Task: estimate the r2SCAN+rVV10 result for the band of the O-H stretch of hydrogen-bonded OH bonded to Si (the 3rd highest in wavenumber of 3 such; one mode per cell) at the reacting site before the step O-H* + (O)2Hf(NEtMe)2* → (O)3Hf(NEtMe)* + HNEtMe (earlier: Hf(NEtMe)4 binds at O-H and loses NEtMe as HNEtMe, then the grafted group loses NEtMe as HNEtMe to another O-H) on amorphous SiO₂ with 4.1 OH/nm² (1.5 nm² per periodic cell) (remark: one small patch, and a learned potential made the glass).
Answer: average bond length for the stretching mode 0.979 angstrom, interatomic force constant along the bond axis, from the Cartesian Hessian 40.5 eV/Å² and hydrogen-bonding distance r(H···O) 1.68 angstrom